Computed values

1. RuF4 adsorbed on Ru/Si-terminated CsCl-type RuSi(110): RPBE//rev-vdW-DF2 (remark: the same calculation in rev-vdW-DF2 missed its lab check) E_ad (negative = bound) -2.31 eV, E_f [reference phases: Ru(s), HF(g), H2(g)] 1.26 eV
2. bare Ir(111), Ru atom (in C14H17Ru; bonded to 6 C, and to 3 Ir of the surface) of reacted Ru(EtCp)2 (split into C14H17Ru (on Ir) and H (on Ir)), coverage 0.98 per nm²: r2SCAN ΔSCF on r2SCAN+rVV10 geometries (remark: its lab check passed, but had no case like this; its calibration, in a metal, may not carry over; other products may be lower; less sure for a transition metal in a compound) Ru 3d5/2 XPS peak position on a Fermi-referenced binding-energy scale calibrated with one measured line 279.97 eV
3. amorphous InGaZnO4 of low density (5.53 g/cm³), O atom (bonded to 1 In, 1 Ga and 1 Zn; 3.50 Å from the defect) at interstitial H (charge +1; as a hydroxyl; nearest metals Ga at 2.3 Å, In at 2.8 Å, In at 2.9 Å, In at 3.2 Å and In at 3.3 Å): LAK on r2SCAN geometries (remark: such values missed their lab check; a learned potential made the glass) ¹⁷O quadrupolar coupling constant C_Q 5.44 MHz
4. the reaction cyclo[C(CHCH3)CHCHCHCH]* → cyclo[C(CHCH2)CHCHCHCH]* + H* on Ru(10-11): r2SCAN+rVV10//rev-vdW-DF2 (remark: not checked against measurements) energy of reaction with all species adsorbed separately -0.50 eV
5. In-Ga-Zn oxide (amorphous, 10:1:1 metal atomic ratio), O atom (bonded to 2 In, 1 Ga and 1 Zn at 1.88 to 2.15 Å), defect-free, quenched sample 4: HSE06 on r2SCAN geometries (remark: such values missed their lab check; a learned potential made the glass) ¹⁷O quadrupolar coupling constant C_Q 2.57 MHz
6. 4H-SiC in P63mc, Nb on C's site, on the 2a site with 4 Si neighbours at a mean 1.89 Å: r2SCAN (remark: this charge state isn't settled) Bader charge on Nb for defect charge state q = +3 0.94 e
7. clean W(110), O atom (in ClMoO2; bonded to Mo, and to W of the surface; one of 2 alike) of reacted MoO2Cl2 (split into ClMoO2 (on W) and Cl (on W)), coverage 0.88 per nm²: r2SCAN+rVV10 (remark: other products may be lower) O–Mo bond length 1.87 Å, O–W(surf) bond length 1.96 Å, z − z(top heavy atom of the adsorbate-free surface) 2.1 Å
8. layered hexagonal (held flat) Al0.67Sc0.33N with Lu on 4.17% of the cation sites, stress-free, one quasi-random Al30Sc16Lu2N48 cell: HSE06 on r2SCAN+rVV10 geometries (remark: not checked against measurements) energy above the wurtzite phase 76.6 meV per formula unit
9. gaseous methoxo(methyl)bis(methylcyclopentadienyl)zirconium (Zr(MeCp)2Me(OMe)), C atom (bonded to 3 C and Zr; one of 2 alike), isolated molecule: r2SCAN on r2SCAN+rVV10 geometries Bader charge on C in the ground state -0.13 e, Bader charge of C with the core hole (hole charge included) -1.25 e
10. arsenic-doped 2H-WSe2 (P63/mmc) at a doping concentration of 2.0×10²¹ cm⁻³ (6.25% of Se sites), bulk layered crystal, periodic array of neutral dopants, at the undoped r2SCAN+rVV10 lattice, no spin-orbit coupling: HSE06 on r2SCAN+rVV10 geometries (remark: not checked against measurements) hole Fermi energy E_v − E_F of the undoped host at equal hole density in the rigid-band approximation 0.462 eV, rigid-band density of states at the Fermi level of the undoped host at the same hole concentration 1.1e+22 per eV per cm³
11. O substitutional at the Se site of freestanding single-layer InSe: HSE06 (remark: a lower bound, as the guest's own compounds aren't counted; not checked against measurements) formation energy of the neutral defect under In-rich conditions, with μ_O referenced to O2 gas -1.96 eV, formation energy of the neutral defect under Se-rich conditions, with μ_O referenced to O2 gas -0.67 eV
12. layered hexagonal (held flat) AlN with Yb on 8.33% of the cation sites, stress-free, one quasi-random Al44Yb4N48 cell: LDA (remark: not checked against measurements) energy above the wurtzite phase 165.2 meV per formula unit
13. gas-phase reaction ZnMe(hmds) → ZnMe + hmds, hmds: bis(trimethylsilyl)amido: a collision-limit estimate on CCSD(T)//PBE0-D3(BJ) (remark: not checked against measurements) upper limit of log10 k∞ (k∞ in s⁻¹) at 200 °C -27.2, upper limit of log10 k∞ (k∞ in s⁻¹) at 300 °C -19.1, upper limit of log10 k∞ (k∞ in s⁻¹) at 400 °C -13.4
14. single adatom of Ru on Mo(110) with one quarter of its top-layer sites taken by In: transition-state theory on r2SCAN+rVV10 (remark: not checked against measurements; the added element's arrangement is assumed) single-path hopping rate in the most favourable direction at 25 °C 8.4e-15 s⁻¹, single-path hopping rate in the most favourable direction at 100 °C 1.6e-09 s⁻¹, single-path hopping rate in the most favourable direction at 250 °C 0.0017 s⁻¹, single-path hopping rate in the most favourable direction at 400 °C 3.8 s⁻¹
15. amorphous ZrSiO4, reaction Zr-O + H2O → Zr-OH + H-O of one molecule with one Zr-O bond, at one 2.02 Å bond picked for a low product, with the attacked Zr bonded to 6 O, and the leaving O to 3 Zr at angles of 92° and 159° to the bond: PBE0-D3(BJ) on r2SCAN+rVV10 geometries (remark: a learned potential made the glass; the attacked bond doesn't fully break; a higher saddle may lie on the way) calculated Γ-point band gap of the cell at the transition state 6.17 eV
16. chlorotrimethylsilane on the bare TiN(100) surface, coverage 0.86 per nm², reacted: split into SiC3H9 (on N and Ti) and Cl (on Ti), 1 Si-Cl bond opened: rev-vdW-DF2 (remark: the same calculation in r2SCAN+rVV10 missed its lab check; other products may be lower) reactive adsorption energy from the gas (negative if exothermic) -1.12 eV
17. nickel monosilicide in Pnma, N atoms randomly occupying interstitial sites, 6.2 per 100 lattice sites: PBEsol (remark: a cell changed shape, which a film might not allow) minimum N–N nearest-neighbor distance 2.78 Å, smallest separation between any nitrogen atom and its nearest nickel neighbour 1.86 Å, smallest separation between any nitrogen atom and its nearest silicon neighbour 1.71 Å, minimum Ni–Ni nearest-neighbor distance 2.49 Å, smallest separation between any nickel atom and its nearest silicon neighbour 2.17 Å, minimum Si–Si nearest-neighbor distance 2.49 Å
18. amorphous In-Ga-Zn oxide (In:Ga:Zn = 1:3:2), Ga atom (neighbours O at 1.87, 1.89 and 1.90 Å; H at 1.56 Å; nearest metal Ga at 2.93 Å; 1.56 Å from the defect) at an O vacancy holding two H (charge +2; as one H on metal and a hydroxyl; the missing O was bonded to 1 In, 1 Ga and 2 Zn; nearest metals Ga at 1.7 Å, Zn at 2.1 Å, Zn at 2.3 Å, In at 2.8 Å and Ga at 3.5 Å): LAK ΔSCF on r2SCAN geometries (remark: not checked against measurements; a learned potential made the glass; without the cell's charged background, about 0.2 eV higher per unit of positive charge) Ga 2p core-level binding energy shift relative to the Ga average in the defect-free film 0.77 eV
19. wurtzite aluminum nitride in P63mc, Ta_Al center, in its lowest form at each charge: HSE06 (remark: not checked against measurements) ε(+2/+1) − E_v 3.33 eV, pressure coefficient of ε(+2/+1) − E_V -1 meV/GPa, ∂(E_CBM − ε(+2/+1))/∂P 45 meV/GPa
20. elementary reaction Ta(CH3)2NCl2* + H* → Ta(CH3)NCl2* + CH4* on ε-TaN(10-11) with N termination: optB88-vdW//rev-vdW-DF2 (remark: this method puts whole depositions too far uphill) energy of reaction with all species adsorbed separately -0.19 eV
21. amorphous Hf2Si2O5N2, reaction Si-N + H2O → Si-OH + H-N of one molecule with one Si-N bond, at one 1.7 Å bond picked as typical, with the attacked Si bonded to 2 O and 2 N, and the leaving N to 3 Si at angles of 122° and 123° to the bond: r2SCAN+rVV10 (remark: this method missed its lab check on reaction energies; a learned potential made the glass; other bonds change too; the search is unsure in glasses with a metal; the attacked bond doesn't fully break) G(products) − G(reactants) at 25 °C with each gas at 1 bar 0.85 eV, G(products) − G(reactants) at 400 °C with each gas at 1 bar 1.48 eV, G(products) − G(reactants) at 900 °C with each gas at 1 bar 2.28 eV
22. adsorbed H2O + adsorbed Cl → adsorbed HCl + adsorbed OH on Si-terminated C54-TiSi2(111): r2SCAN+rVV10//rev-vdW-DF2 (remark: not checked against measurements) energy of reaction with all species adsorbed separately 0.32 eV
23. ion-pair production in the gas phase (e + AsF2 → AsF⁺ + F⁻ + e): CCSD(T)//ωB97X-D3(BJ) (remark: not checked against measurements) thermochemical onset at 0 K 10.52 eV
24. monoclinic ZrO2, space group P21/c, with Si on 6.25% and Ti on 6.25% of cation sites, stress-free, one quasi-random Zr28Si2Ti2O64 cell: r2SCAN (remark: the monoclinic phase is strongly distorted) mean static dielectric constant at fixed strain 21.1, lowest principal static dielectric constant at constant strain 17.5, intermediate principal clamped static permittivity ε^S 21.8, highest principal static relative permittivity at constant strain 23.9
25. nonpolar orthorhombic Pbcn HfO2 co-doped with 3.12% V on the cation sublattice and 1.56% N on the anion sublattice, stress-free, one quasi-random Hf31VO63N cell: PBEsol (remark: not checked against measurements) calculated E_gap (counting any defect levels) 2.4 eV
26. gaseous Ta(SH)2, name: bis(sulfanyl)tantalum: ωB97M-V//ωB97X-D3(BJ) (remark: not checked against measurements; unsure, as CCSD(T) disagrees; a ground state's spin is unsure) adiabatic ionisation energy to the rearranged cation 6.45 eV
27. Te interstitial within a freestanding 2H-WTe2 monolayer: HSE06 (remark: the same atoms are lower as another defect; not checked against measurements) neutral defect formation energy relative to bulk Te 3.56 eV, formation energy at q = 0 under tungsten-rich conditions 3.75 eV, formation energy at q = 0 under tellurium-rich conditions 3.56 eV
28. cubic boron nitride, Ti_B center, charge +1, no free-carrier scattering, 1e20 defects/cm³: HSE06 (partly with r2SCAN force constants) + T-matrix and Boltzmann transport (remark: the same calculation in r2SCAN missed its lab check on dopants that give free carriers; the defect's scattering is probably a little low; from a small supercell, whose images affect the defect strongly) LTC at 300 K with the defect modelled solely by changes in interatomic force constants 381 W/m·K
29. gas-phase dissociative ionization e⁻ + SbH2Et → SbH2⁺ + C2H5 + 2 e⁻: ωB97M-V//ωB97X-D3(BJ) (remark: not checked against measurements) thermochemical onset at 0 K 10.88 eV
30. the aqueous equilibrium [Ni(H3SiO4)(H2O)5]⁺ + H3SiO4⁻ ⇌ [Ni(H3SiO4)2(H2O)4] + H2O, ligand, in any protonation state: silicate: LC-ωPBE-D3(BJ)/SMD//B3LYP-D4 with no outer waters (remark: the same calculation in ωB97M-V/SMD missed its lab check; the method's mean absolute error on like measurements is 8.8 log units) log10 of the stability constant at 25 °C 7.7
31. rhombohedral LaAlO3 in R-3c, F on O's site next to interstitial H, in its lowest form at each charge: DD-r2SCAN (remark: rough, as the host's stress is far from linear; the pair may not be bound; not checked against measurements) relaxation volume of the defect with charge +2, electron chemical potential at the VBM 4.9 Å3, relaxation volume of the defect with charge +2, electron chemical potential at the CBM 2.3 Å3, ∂E^f/∂ε_biax, (001) plane, tensile ε > 0, q = +2, E_F = VBM -101 meV/%, strain sensitivity of the defect formation energy under [100] uniaxial tensile stress, signed minimum over orientations (q = +2, Fermi level at VBM) -66 meV/%, max ∂E_form/∂ε for [100] uniaxial stress, tension positive, maximum taken over orientations, charge state q = +2, ε_F = VBM 52 meV/%
32. In-Ga-Zn oxide (amorphous, 3:1:2 metal atomic ratio), O atom (bonded to 4 In; 3.82 Å from the defect) at interstitial H (charge -1; as a hydroxyl; nearest metals In at 2.7 Å, In at 2.8 Å, In at 2.8 Å, Ga at 2.9 Å and Zn at 3.3 Å): LAK on r2SCAN geometries (remark: such values missed their lab check; a learned potential made the glass; it may ionize in a larger cell; metals trap two of the electrons, and in HSE06 such forms are almost never as stable as charge +1) ¹⁷O quadrupolar coupling constant C_Q 1.86 MHz